First-principles data

When a freestanding HfO2 membrane with (112) faces and 8 cation layers, derived from the tetragonal P42/nmc polymorph (indexed on a 3.6 × 3.6 × 5.2 Å cell, with 3 × (O added as a peroxide) on each face per 36 Å² cell) is calculated with r2SCAN+rVV10 (remark: not checked against measurements), the energy of the crystal that it was cut from relative to the bulk monoclinic (P21/c) phase is 127.8 meV per cation.
We ran scalar-relativistic MP2 on an isolated neutral Cu–W atom pair (lowest electronic state found, relative to the separate atoms) (remark: not checked against measurements; lacks spin-orbit coupling, which matters here) and found that its interaction energy (2 Å apart) is -0.453 eV and its interaction energy (2.2 Å apart) is -1.387 eV.
When the aqueous cleavage of the Si-N bond of Si(OH)2-NH in the ring Si(OH)2NH(SiH2NH)2 (a cluster model of silicon nitride) by water (3 further explicit waters, in pure water, direct path with no adduct) is calculated with PBE0-D3(BJ)/SMD//B3LYP-D4 (remark: this method missed its lab check; the change with temperature is unreliable; ωB97M-V's Si-N barriers are far below those from measured etch rates), the log10 of the Eyring rate per bond in s⁻¹ (80 °C, in pure water) is -2.3 and the log10 of the Eyring rate per bond in s⁻¹ (160 °C, in pure water) is -1.1.
We ran r2SCAN+rVV10 on a surface W atom (bonded to H and 10 W; level with the adsorbate-free surface's top heavy atom; one of 4 alike) beside reacted H2S (split into S (on W) and 2 × H (on W)) on adsorbate-free W (110) facet (coverage 0.88 per nm²) (remark: other products may be lower) and found that its bond length W-H is 1.91 Å, its shortest bond length W-W is 2.68 Å and its longest bond length W-W is 3.17 Å.